1. amorphous InGaZnO4 of low density (5.53 g/cm³), Zn atom (bonded to 5 O at 1.96 to 2.50 Å), defect-free, quenched sample 8: DFT (r2SCAN) (remark: such values missed their lab check; a learned potential made the glass) ⁶⁷Zn quadrupole coupling C_Q (eQV_zz/h) -14.8 MHz, η (EFG) 0.66
2. zinc-blende SiGe [#216], technetium substitutional on silicon (Tc_Si), ordered-alloy cell, N↑ − N↓ equivalent to 2 μB with defect charge +1 and 1 μB with defect charge 0: hybrid DFT (HSE06) mass-weighted displacement ΔQ between charge states +1 and 0 0.98 amu^½ Å, maximum ionic displacement between the +1 and 0 charge states 0.05 Å
3. interstitial nitrogen within the layer of free-standing single-layer 2H-MoS2: r2SCAN+rVV10 lowest-energy charge state for a mid-gap Fermi level 0.00 e
4. D019 MoRh3, DFT-r2SCAN optimised crystal structure: HSE06 + Boltzmann transport with a constant relaxation time (remark: the same calculation in r2SCAN missed its lab check on Hall coefficients for a constant mean free path) ordinary Hall effect (OHE) coefficient in a weak a-axis magnetic field at 295 K (negative for electrons) 3.12 ×10⁻¹⁰ m³/C, ordinary Hall coefficient R0 in the low-field limit (T = 295 K, H ∥ c, negative for electrons) 7.45 ×10⁻¹⁰ m³/C, orientation-averaged normal Hall coefficient at 295 K (low field, negative for n-type conduction) 4.57 ×10⁻¹⁰ m³/C
5. In-Ga-O in the amorphous phase (In:Ga at. ratio 1:1), O atom (neighbours Ga at 1.84 Å (which has 4 O), Ga at 1.92 Å (4 O), In at 2.25 Å (6 O); 2.44 Å from the defect) at interstitial H (charge -1; as H on metal; nearest metals Ga at 1.6 Å, Ga at 2.5 Å, Ga at 2.5 Å, In at 2.9 Å and Ga at 3.2 Å): LAK on r2SCAN geometries (remark: such values missed their lab check; a learned potential made the glass; usually not the lowest form at this charge) ¹⁷O C_Q 3.57 MHz, η (EFG) 0.60
6. ferroelectric Pca2_1 Hf0.5Zr0.5O2(001) film sandwiched between Mo(110) electrodes under short-circuit conditions, 8 cation planes thick, ordered alloy, bcc Mo strained to fit the film, abrupt single-domain model, polarization counted from cubic fluorite, with 1 O removed for each outermost cation at its top interface, at the top electrode: r2SCAN+rVV10 (remark: this method missed its lab check; includes any change in the interface's bonding) Φn(P away from electrode) − Φn(P toward electrode) 0.96 eV, thick-film-scaled ΔΦB for electrons (P away from electrode − P toward electrode) 1.07 eV, effective screening length 0.087 Å
7. the gas-phase abstraction HfF4 + H → HfF3 + HF: ωB97M-V//ωB97X-D3(BJ) (remark: this method missed its lab check on activation energies; the saddle lies below the separated products; strong spin-orbit coupling is left out) enthalpic barrier at 298 K from infinitely separated reactants along the doublet reaction path 95.3 kJ/mol
8. reaction Si2H6* → 2 SiH3* on Sc/Si-terminated ScSi(010) (axes c < a < b): harmonic transition-state theory on rev-vdW-DF2 (remark: this method missed its lab check on barriers; the barrier may be too low, as DFT didn't follow the whole path; an earlier saddle may be higher; the saddle is mainly another motion than the bond's breaking) log10(kf/s⁻¹) at 200 °C 8.1, log10(kf/s⁻¹) at 300 °C 9.0, log10(kf/s⁻¹) at 400 °C 9.7, base-10 logarithm of the per-site reverse rate constant in s⁻¹ at 300 °C and unit coverages 6.1, base-10 logarithm of the reactive sticking coefficient at 300 °C 0.0
9. amorphous In-Ga-Zn-O (In:Ga:Zn = 1:3:2), Zn atom (neighbours O at 1.91, 1.96, 1.97 and 2.11 Å; nearest metal Ga at 3.07 Å; 3.98 Å from the defect) at an O vacancy (charge +2; the missing O was bonded to 2 In, 1 Ga and 1 Zn; nearest metals Ga at 2.1 Å, In at 2.3 Å, Zn at 2.5 Å, In at 2.7 Å and Ga at 3.6 Å): r2SCAN ΔSCF (remark: not checked against measurements; a learned potential made the glass; includes a lasting rearrangement of the glass; without the cell's charged background, about 0.2 eV higher per unit of positive charge) ΔBE(Zn 2p) relative to the Zn mean in the defect-free film -0.02 eV
10. unsupported 6-cation-layer ZrO2 (001) slab cleaved from the monoclinic P21/c phase, bare slab subjected to a biaxial strain of -1.5%: r2SCAN+rVV10 (remark: this method missed its lab check) interlayer relaxation between cation layers 1 and 2 relative to the bulk (numbered from the surface, averaged over both faces) 1.3 %, interlayer relaxation between cation layers 2 and 3 relative to the bulk (numbered from the surface, averaged over both faces) 1.0 %, interlayer relaxation between cation layers 3 and 4 relative to the bulk (numbered from the surface, averaged over both faces) 0.9 %
11. Si [Fd-3m], cleavage through a sheet of interstitial H in the (111) plane, 3.9 H per nm² or 1 per 2 primitive cells of the plane, neutral cell, cut between atomic planes 2.36 Å apart: r2SCAN+rVV10 on r2SCAN geometries (remark: not checked against measurements) change in rigid work of separation per H atom relative to the pure crystal -2.29 eV, critical stress σc for rigid cleavage, estimated at the r²SCAN peak-stress opening 13.6 GPa, relative change in cohesive strength vs. the pure crystal (estimated at the r2SCAN peak-stress separation) -40.3 %
12. α-Al2O3 [R-3c], La on Al's site next to a vacancy of O, charge 0, atom: O with 3 Al at 1.83 to 1.92 Å and 1 La at 2.58 Å, 2.6 Å from the defect: DFT (r2SCAN) (remark: the vacancy's electrons may be shared out unevenly) O Bader charge q (ground state) -1.63 e, change in O Bader charge relative to the perfect crystal 0.04 e
13. NH3 on the clean (11-20) surface of 4H-polytype SiC, undissociated, 0.93 molecules/nm²: RPA@PBEsol//r2SCAN+rVV10 (remark: this method missed its lab check) adsorption energy (negative if bound) -2.18 eV
14. gas-phase ion-pair formation e⁻ + GaCl(NMe2)2 → GaCl(NMe2)⁻ + NMe2⁺ + e⁻: B2GP-PLYP-D3(BJ)//ωB97X-D3(BJ) (remark: not checked against measurements; a ground state's spin is unsure; the ion is taken intact, though it has a lower isomer) thermodynamic threshold energy at 0 K 9.67 eV
15. Al-decorated (11-24)[1-100] symmetric tilt grain boundary in hcp Ru, taking the place of ruthenium atoms, 3.1 solute atoms per square nanometre: PBEsol + Landauer transport (remark: the same calculation in r2SCAN missed its lab check on pure metals' clean boundaries; may not be converged) ΔRA relative to the clean boundary 0.192 fΩ m², specific resistance 0.934 fΩ m², mean electron reflectance 62.1 %, Landauer conductance per unit cross-sectional area 0.6647 ×10¹⁵ S/m²
16. zinc blende GaN with Zn on 12.5% of the cation sites and Mo on 4.17% of the cation sites, stress-free, one quasi-random Ga40Zn6Mo2N48 cell: r2SCAN+rVV10 effective coordination of N atoms 3.9, average length of bonds to N 1.947 Å